{"formula": "reaction Ru(cod)(CO)3(g) + 2 HCHO(g) → Ru(s) + 4 C2H2(g) + 5 CO(g) + 4 H2(g)", "case": "cod: 1,5-cyclooctadiene", "xc": "rev-vdW-DF2", "remark": "this method missed its lab check, putting depositions too far uphill", "electronic reaction energy [eV]": 13.22, "reaction free energy with each gas at 1 bar (200 °C) [eV]": 4.76, "reaction free energy with each gas at 1 bar (300 °C) [eV]": 3.27, "reaction free energy with each gas at 1 bar (400 °C) [eV]": 1.78}
{"formula": "low-density amorphous structure of InGaZnO4 at 5.53 grams per cubic centimetre", "case": "O atom (neighbours Ga at 1.81 Å (which has 3 O), Zn at 1.89 Å (4 O), Zn at 1.97 Å (5 O); 2.59 Å from the defect) at an O vacancy (charge +1; the missing O was bonded to 1 In, 1 Ga and 1 Zn; nearest metals Ga at 1.9 Å, In at 2.1 Å, Zn at 2.7 Å, Zn at 2.8 Å and Zn at 3.4 Å)", "xc": "LAK on r²SCAN geometries", "remark": "not checked against measurements; a learned potential made the glass; it may ionize in a larger cell; this form is never the stable one in HSE06", "isotropic ¹⁷O hyperfine coupling [MHz]": -68.1, "principal ¹⁷O hyperfine value (smallest in size) [MHz]": -57.9, "principal ¹⁷O hyperfine value (middle in size) [MHz]": -58.2, "principal ¹⁷O hyperfine value (largest in size) [MHz]": -88.2}
{"formula": "clean molybdenum (110) surface", "case": "HfCl4 adsorbed on a full inhibitor layer of butanal (bound by butanal → C4H7O* + ½ H2; 5.9 per nm²), supercell area of 1.54 nm²", "xc": "transition-state theory on rev-vdW-DF2//r²SCAN+rVV10", "remark": "not checked against measurements; with estimated vibrations", "log10 of the rate constant of molecular desorption in s⁻¹ (150 °C)": 12.8}
{"formula": "gas-phase electron-impact dissociative ionization WOBr + e⁻ → Br⁺ + WO + 2e⁻", "xc": "CCSD(T)//ωB97X-D3(BJ)", "remark": "not checked against measurements; some of this molecule's thresholds have a large triples correction; a ground state's spin is unsure", "thermochemical threshold energy at 0 K [eV]": 15.40}
{"formula": "SiH2Cl2/Rh(211)", "xc": "rev-vdW-DF2", "remark": "this method missed its lab check on binding energies", "harmonic free energy of adsorption at 10 Pa (200 °C) [eV]": 0.32, "harmonic free energy of adsorption at 10 Pa (300 °C) [eV]": 0.56, "harmonic free energy of adsorption at 10 Pa (400 °C) [eV]": 0.80}
{"formula": "elemental silicon-I", "case": "H_i-B_Si, charge 0, C3v symmetry, atom: the defect's H, with 1 B and 1 Si as neighbours", "xc": "r2SCAN", "on-site force constant (stiffest axis, with all other atoms held) [eV/Å²]": 14.5, "on-site force constant (middle axis, with all other atoms held) [eV/Å²]": 0.54, "on-site force constant (softest axis, with all other atoms held) [eV/Å²]": 0.53, "harmonic zero-point energy with H less that with D [meV]": 49}
{"formula": "monoclinic hafnium(IV) oxide", "sg": "P21/c", "case": "C_i migration, path: the lowest for long-range travel within one plane, charge -2", "xc": "r2SCAN", "remark": "a rival form or path lies close; not checked against measurements", "lowest principal value of the saddle's elastic dipole less the ground state's orientation average (positive if it expands the crystal) [eV]": -5.8, "middle principal value of the saddle's elastic dipole less the ground state's orientation average (positive if it expands the crystal) [eV]": -3.6, "highest principal value of the saddle's elastic dipole less the ground state's orientation average (positive if it expands the crystal) [eV]": 11.5}
{"formula": "SiCl4 on the (001) face of fluorinated monoclinic ZrO2 with 7.5 bridging F/nm²", "case": "coverage 0.93 per nm², reacted: split into SiCl3 (on O and Zr) and Cl (on Zr), 1 Si-Cl bond opened", "xc": "rev-vdW-DF2//r²SCAN+rVV10", "remark": "not checked against measurements; other products may be lower", "reactive adsorption energy from the gas (negative if exothermic) [eV]": -1.23}
{"formula": "Er-substituted Pbca Hf0.5Zr0.5O2 (antipolar orthorhombic), Er/(all cations) = 18.8%, compensating O vacancy site fraction = 4.69%", "case": "zero stress, one Hf13Zr13Er6O61 special quasirandom structure (SQS)", "xc": "r²SCAN+rVV10", "remark": "the antipolar phase is strongly distorted; a more distorted form of the stress-free antipolar phase is lower", "volume per cation site [Å³]": 34.12}
{"formula": "substitutional N at the O site in a-InGaZnO with In:Ga:Zn = 3:1:1", "case": "O site, d(In–O) = 2.03, 2.06, 2.09 Å in the defect-free cell", "xc": "HSE06", "remark": "a learned potential made the glass; not checked against measurements, and a related check on crystals missed; a single hole may be bound too weakly; one site in one model", "effective correlation energy U [eV]": -0.18}
{"formula": "clean tungsten (110) surface", "case": "tetrakis(tert-butoxo)hafnium adsorbed on a full inhibitor layer of acetylacetone (enol) (bound by Hacac → C5H7O2* + ½ H2; 2.7 per nm²), less one molecule per cell,, supercell area of 1.48 nm²", "xc": "transition-state theory on rev-vdW-DF2//r²SCAN+rVV10", "remark": "not checked against measurements; its electronic state is in doubt; with estimated vibrations", "log10 of the rate constant of molecular desorption in s⁻¹ (150 °C)": 11.7}
{"formula": "initially clean α-Al2O3(0001) surface with 7.3 O atoms per nm² each replaced by 2 F", "case": "cell area 1.37 nm²", "xc": "r²SCAN+rVV10", "remark": "a rebuilt layer, which a real surface needn't reach", "number of broken back bonds in the cell": 1}
{"formula": "Al2 Y1", "sg": "Fd-3m", "case": "N_i", "xc": "LAK + defect scattering theory", "remark": "not checked against measurements", "residual resistivity in the dilute limit [μΩ cm per at.%]": 33.1}
{"formula": "Ta(CH3)3Cl2(ad) + Al(CH3CH(CH2)CH3)2(ad) → Ta(CH3)3Cl(ad) + Al(CH3CH(CH2)CH3)2Cl(ad) on Al3Ta(110) (Al-terminated)", "xc": "harmonic transition-state theory on r²SCAN+rVV10//rev-vdW-DF2", "remark": "the same calculation in rev-vdW-DF2 missed its lab check on barriers; a pose with a barely broken bond is lower; further bonds break past the saddle", "log10 of the backward rate constant in s⁻¹ (300 °C, per site at unit coverages)": -3.5}
{"formula": "amorphous Si3N4 film surface with NH2 and NH site densities of 4.3 and 4.3 nm⁻², respectively", "case": "full inhibitor layer of pivalic acid (bound by tBuCOOH + NH2* → C5H9O2* + NH3), A = 1.16 nm², θ = 3.4 molecules nm⁻²", "xc": "r²SCAN+rVV10", "remark": "one patch of a glass that a learned potential made; the slab has a lower form", "highest occupied level of the slab (relative to vacuum) [eV]": -5.04, "lowest unoccupied level of the slab (relative to vacuum) [eV]": -1.04}
{"formula": "NH3 adsorbed on Ni/Si-terminated NiSi(010) (axes b < a < c)", "xc": "detailed balance with unit sticking on optB88-vdW//rev-vdW-DF2", "remark": "the same calculation in rev-vdW-DF2 missed its lab check on binding energies", "log10 of the desorption rate constant in s⁻¹ (200 °C)": 5.5, "log10 of the desorption rate constant in s⁻¹ (300 °C)": 7.3, "log10 of the desorption rate constant in s⁻¹ (400 °C)": 8.5}
{"formula": "gas-phase electron-impact dissociative ionization AlOBr + e⁻ → Br⁺ + AlO + 2e⁻", "xc": "ωB97M-V//ωB97X-D3(BJ)", "remark": "not checked against measurements", "thermochemical threshold energy at 0 K [eV]": 15.34}
{"formula": "the gas-phase reaction PtBr2 → PtBr + Br", "xc": "a collision-limit estimate on CCSD(T)//PBE0-D3(BJ)", "remark": "not checked against measurements; spin-orbit coupling is treated only roughly; the program warned about an electronic state", "log10 of an upper bound on the high-pressure rate constant in s⁻¹ (200 °C)": -14.3, "log10 of an upper bound on the high-pressure rate constant in s⁻¹ (300 °C)": -8.8, "log10 of an upper bound on the high-pressure rate constant in s⁻¹ (400 °C)": -5.0}
{"formula": "wz-AlN with a cation-site Y concentration of 16.7%", "case": "film orientation (0001), biaxial strain -1%, one Al40Y8N48 SQS, switching path: uniform, via layered hexagonal", "xc": "r²SCAN+rVV10", "spontaneous polarization (half the charge switched along c) [μC/cm²]": 125.6, "mean travel of the anions relative to the cations [Å]": 1.197, "effective charge of an anion over its travel [e]": -2.96}
{"formula": "first-order saddle point along the gas-phase oxidative-addition pathway from IrH(CO)3 + H2O to IrH2(OH)(CO)3", "case": "on the singlet surface", "xc": "ωB97X-D3(BJ)", "magnitude of the imaginary frequency [cm-1]": 1401, "total Hirshfeld charge on the first reactant's atoms [e]": 0.10}
{"formula": "the gas-phase silylation WOCl4 + SiH2Cl2 → WO(SiHCl2)Cl3 + HCl", "xc": "r²SCAN-D4//ωB97X-D3(BJ)", "remark": "not checked against measurements", "reaction enthalpy at 298 K [kJ/mol]": 76.5}
{"formula": "Ru(EtCp)2 adsorbed on bare Ir(111)", "case": "intact molecule, surface coverage 0.98 nm^-2", "xc": "rev-vdW-DF2", "remark": "the same calculation in r2SCAN+rVV10 missed its lab check; partly dissociated, with a bond stretched by over 18%; at best metastable, as a reacted form is lower in r2SCAN+rVV10", "adsorption energy (negative if bound) [eV]": -1.09}
{"formula": "gaseous Ni(MeCp)(OH)", "case": "name: hydroxo(methylcyclopentadienyl)nickel", "xc": "ωB97M-V//ωB97X-D3(BJ)", "ground-state spin multiplicity": 3}
{"formula": "alpha-quartz SiO2", "sg": "P3221", "case": "S on O's site next to interstitial O, charge +1, C1 symmetry", "xc": "HSE06 at r²SCAN's lattice", "bond length O-S (at the defect) [Å]": 1.567}
{"formula": "tetragonal rutile tin(IV) oxide", "case": "Zn_Sn, defects of charge -2 at 1×10²⁰ cm⁻³, no scattering by free electrons or holes, mean over crystal directions", "xc": "HSE06 (partly with r²SCAN force constants) + T-matrix and Boltzmann transport", "remark": "the same calculation in r2SCAN missed its lab check on dopants that give free carriers; the defect's scattering is probably a little low; the change in the bonds probably reaches beyond the atoms calculated", "lattice thermal conductivity at 200 K [W/(m K)]": 61.7, "lattice thermal conductivity at 400 K [W/(m K)]": 29.4, "lattice thermal conductivity at 600 K [W/(m K)]": 19.3}
{"formula": "the gas-phase reaction La(vinyl)3 → La(vinyl)2 + vinyl", "xc": "r²SCAN-D4//PBE0-D3(BJ)", "remark": "not checked against measurements", "bond dissociation enthalpy at 298 K [kJ/mol]": 302.1}
{"formula": "the gas-phase reaction InH2(NEt2) → InH2 + NEt2", "xc": "ωB97M-V//PBE0-D3(BJ)", "remark": "not checked against measurements", "bond dissociation enthalpy at 298 K [kJ/mol]": 261.3, "Gibbs energy of reaction at 298 K and 1 bar [kJ/mol]": 211, "Gibbs energy of reaction at 500 K and 1 bar [kJ/mol]": 178, "Gibbs energy of reaction at 700 K and 1 bar [kJ/mol]": 145}
{"formula": "HfZrO4 (hafnium zirconate)", "sg": "Cmmm", "case": "Si_Hf, Δμi = 0 for all elements, relative to the elemental phases", "xc": "HSE06", "remark": "a hybrid suits this metal reservoir poorly; not checked against measurements", "formation energy with Fermi level in mid gap [eV]": 4.52, "most stable charge with Fermi level in mid gap [e]": 0.00, "formation energy with Fermi level at valence band top (charge 0) [eV]": 4.52, "formation energy with Fermi level at valence band top (charge -2) [eV]": 14.47}
{"formula": "gaseous CHClBrI⁺", "case": "doublet, rearranged, cation of: bromochloroiodomethane", "xc": "ωB97X-D3(BJ)", "zero-point energy [eV]": 0.506, "lowest harmonic wavenumber [cm-1]": 160, "highest harmonic wavenumber [cm-1]": 3208}
{"formula": "Au1 Bi1 Ca1", "sg": "P63mc", "case": "after r2SCAN structural relaxation", "xc": "PBEsol + Boltzmann transport with a constant mean free path", "remark": "the same calculation in r2SCAN missed its lab check; without dispersion, so weakly bound layers or chains may lie too far apart; the mean Hall coefficient's sign depends on the scattering that is assumed; so anisotropic that a polycrystal's value can lie far from the mean", "apparent carrier density from the size of the mean Hall coefficient at 295 K [×10²² cm⁻³]": 0.113, "Hall mobility at 295 K per nm of mean free path [cm²/(V s)]": 5.12}
{"formula": "Al adatom on Al/Y-terminated D019 Al3Y(10-10)", "case": "unreconstructed surface, lowest-energy termination", "xc": "r2SCAN", "remark": "this method missed its lab check on pure metals' adatoms", "migration barrier (along [001]) [eV]": 1.37, "activation energy of diffusion, formation plus migration (along [001], stoichiometric crystal at 300 °C) [eV]": 1.56, "migration barrier (across [001]) [eV]": 2.51, "activation energy of diffusion, formation plus migration (across [001], stoichiometric crystal at 300 °C) [eV]": 2.69}
{"formula": "gas-phase ion-pair formation e⁻ + SiMe2Cl → SiMe2⁺ + Cl⁻ + e⁻", "xc": "CCSD(T)//ωB97X-D3(BJ)", "remark": "not checked against measurements", "thermochemical threshold energy at 0 K [eV]": 8.05}